Relaxed structures from a DFT study of these cases:
- the sublimation CdI2(s) → CdI2(g); layered structure
- the sublimation 2 CdI2(s) → Cd2I4(g); layered structure
- solid CdI2; layered structure
- gaseous CdI2
- gaseous Cd2I4, the dimer of CdI2

They can include metastable forms, forms that only their symmetry keeps from distorting, and reference structures, such as a clean host or a free molecule. Many lattices were held, and may come from another functional.

The crystal (CdI2), relaxed in rev-vdW-DF2 with the lattice free:
{"group": "P3m1", "cell": {"a": 4.287, "c": 88.843}, "sites": [["Cd", "1a", 0, 0, 0.0962], ["Cd", "1a", 0, 0, 0.1731], ["Cd", "1a", 0, 0, 0.25], ["Cd", "1a", 0, 0, 0.6346], ["Cd", "1a", 0, 0, 0.7115], ["Cd", "1a", 0, 0, 0.7885], ["Cd", "1b", "1/3", "2/3", 0.0193], ["Cd", "1b", "1/3", "2/3", 0.3269], ["Cd", "1b", "1/3", "2/3", 0.4038], ["Cd", "1b", "1/3", "2/3", 0.4807], ["Cd", "1b", "1/3", "2/3", 0.5576], ["Cd", "1b", "1/3", "2/3", 0.8654], ["Cd", "1b", "1/3", "2/3", 0.9424], ["I", "1a", 0, 0, 0.3075], ["I", "1a", 0, 0, 0.3844], ["I", "1a", 0, 0, 0.4613], ["I", "1a", 0, 0, 0.5382], ["I", "1a", 0, 0, 0.846], ["I", "1a", 0, 0, 0.923], ["I", "1a", 0, 0, 0.9999], ["I", "1b", "1/3", "2/3", 0.0768], ["I", "1b", "1/3", "2/3", 0.1537], ["I", "1b", "1/3", "2/3", 0.2306], ["I", "1b", "1/3", "2/3", 0.6151], ["I", "1b", "1/3", "2/3", 0.6921], ["I", "1b", "1/3", "2/3", 0.7691], ["I", "1c", "2/3", "1/3", 0.0387], ["I", "1c", "2/3", "1/3", 0.1156], ["I", "1c", "2/3", "1/3", 0.1925], ["I", "1c", "2/3", "1/3", 0.2694], ["I", "1c", "2/3", "1/3", 0.3463], ["I", "1c", "2/3", "1/3", 0.4232], ["I", "1c", "2/3", "1/3", 0.5001], ["I", "1c", "2/3", "1/3", 0.577], ["I", "1c", "2/3", "1/3", 0.654], ["I", "1c", "2/3", "1/3", 0.7309], ["I", "1c", "2/3", "1/3", 0.8079], ["I", "1c", "2/3", "1/3", 0.8848], ["I", "1c", "2/3", "1/3", 0.9618]]}
